Calculated properties

## PtCoCu2 in R3m
EAM (force field) results
remark: without LO-TO splitting
highest optical phonon frequency at Γ: 273 cm^-1

## GaSb in P6$_3$/mmc
DFT (LDA) results
formation energy: 0.04 eV/atom
measured: GaSb (zincblende, F-43m): formation enthalpy -44 kJ/mol (298 K)